Calculated properties

CuFeInO4 (P2/m), element: Fe by PBEsol+U+V (U and V by linear response) -> band gap by PBEsol+U+V 1.71 eV